Computed values

Task: estimate the r²SCAN result for Fe5Si3U (space group P4/mmm).
Answer: resistivity times mean free path along worst axis 14.1 ×10⁻¹⁶ Ω m² and spin polarisation of current 58 %

Task: estimate the r2SCAN+rVV10 result for Ba3NaO2 (space group Cmcm).
Answer: resistivity times mean free path along worst axis 272 ×10⁻¹⁶ Ω m²

Q: What does r2SCAN+rVV10 give for NSr3 (space group P6_3/mcm)?
A: The resistivity times mean free path along worst axis is 45.1 ×10⁻¹⁶ Ω m².

Task: estimate the r²SCAN result for Al2Y3 (space group P4_2/mnm).
Answer: resistivity times mean free path along worst axis 67.5 ×10⁻¹⁶ Ω m²

Q: What does r2SCAN+rVV10 give for tricesium monoxide (space group P6_3/mcm)?
A: The resistivity times mean free path along worst axis is 284 ×10⁻¹⁶ Ω m².

Q: What does r2SCAN+rVV10 give for Rb6ReP4 (space group P63mc)?
A: The resistivity times mean free path along worst axis is 543 ×10⁻¹⁶ Ω m².

Q: What does r²SCAN give for Au4Ba8Mg (space group C2/m)?
A: The resistivity times mean free path along worst axis is 57.3 ×10⁻¹⁶ Ω m² and the spin polarisation of current is -5 %.

Q: What does r²SCAN give for Ba6CuAg (space group P-31c)?
A: The resistivity times mean free path along worst axis is 91.9 ×10⁻¹⁶ Ω m² and the spin polarisation of current is 20 %.

Task: estimate the r²SCAN result for Nb2Mn3Ir (space group C2).
Answer: resistivity times mean free path along worst axis 26.2 ×10⁻¹⁶ Ω m²

Q: What does r2SCAN+rVV10 give for Ba3Ir (space group Cmmm)?
A: The resistivity times mean free path along worst axis is 75.0 ×10⁻¹⁶ Ω m².

Q: What does r²SCAN give for Ba2SrIn (space group P4/mmm)?
A: The resistivity times mean free path along worst axis is 100 ×10⁻¹⁶ Ω m².

Task: estimate the r²SCAN result for AgO6SeTe (space group C2/c).
Answer: resistivity times mean free path along worst axis 393 ×10⁻¹⁶ Ω m²

Task: estimate the r²SCAN result for CuSiZr2 (space group P2_1/m).
Answer: resistivity times mean free path along worst axis 46.8 ×10⁻¹⁶ Ω m²

Q: What does r²SCAN give for Ru3SnTa2 (space group Pmmm)?
A: The resistivity times mean free path along worst axis is 57.6 ×10⁻¹⁶ Ω m².

Q: What does r²SCAN give for Fe2OPd (space group Cm)?
A: The resistivity times mean free path along worst axis is 199 ×10⁻¹⁶ Ω m².

Q: What does r²SCAN give for Ca7Sr5 (space group Pmm2)?
A: The resistivity times mean free path along worst axis is 186 ×10⁻¹⁶ Ω m² and the spin polarisation of current is 16 %.

Task: estimate the r²SCAN result for CoSn (space group P6/mmm).
Answer: resistivity times mean free path along worst axis 26.0 ×10⁻¹⁶ Ω m²

Q: What does r2SCAN+rVV10 give for AgAuBa4 (space group C2/c)?
A: The resistivity times mean free path along worst axis is 54.9 ×10⁻¹⁶ Ω m².

Task: estimate the r2SCAN+rVV10 result for CuNb2S2Se4 (space group C2/m).
Answer: resistivity times mean free path along worst axis 261 ×10⁻¹⁶ Ω m²

Task: estimate the r²SCAN result for NNiSr (space group P4/mmm).
Answer: resistivity times mean free path along worst axis 265 ×10⁻¹⁶ Ω m²

Task: estimate the r2SCAN+rVV10 result for La4P2Sn (space group Cmcm).
Answer: resistivity times mean free path along worst axis 340 ×10⁻¹⁶ Ω m²

Q: What does r2SCAN+rVV10 give for Ba2S (space group P4/nmm)?
A: The resistivity times mean free path along worst axis is 706 ×10⁻¹⁶ Ω m².

Task: estimate the r2SCAN+rVV10 result for Ba2P (space group Cmce).
Answer: resistivity times mean free path along worst axis 659 ×10⁻¹⁶ Ω m²

Q: What does r2SCAN+rVV10 give for Ba3Cu (space group Cmcm)?
A: The resistivity times mean free path along worst axis is 101 ×10⁻¹⁶ Ω m².

Q: What does r²SCAN give for AlSr4Zn (space group P4/mmm)?
A: The resistivity times mean free path along worst axis is 68.5 ×10⁻¹⁶ Ω m².

Task: estimate the r2SCAN+rVV10 result for Ba6PdAs2 (space group C2/m).
Answer: resistivity times mean free path along worst axis 693 ×10⁻¹⁶ Ω m²

Task: estimate the r²SCAN result for Y4C2O (space group Imma).
Answer: resistivity times mean free path along worst axis 76.9 ×10⁻¹⁶ Ω m² and spin polarisation of current -11 %

Task: estimate the r2SCAN+rVV10 result for KBa2O (space group Cmme).
Answer: resistivity times mean free path along worst axis 140 ×10⁻¹⁶ Ω m² and spin polarisation of current -13 %

Q: What does r2SCAN+rVV10 give for ordered BaIrSn0.5Si0.5 (space group P4mm)?
A: The resistivity times mean free path along worst axis is 91.7 ×10⁻¹⁶ Ω m².

Task: estimate the r²SCAN result for CaMg2Sr2 (space group P2_1/m).
Answer: resistivity times mean free path along worst axis 48.1 ×10⁻¹⁶ Ω m² and spin polarisation of current 60 %

Task: estimate the r²SCAN result for Ba3Ag2 (space group R-3).
Answer: resistivity times mean free path along worst axis 41.9 ×10⁻¹⁶ Ω m² and spin polarisation of current 5 %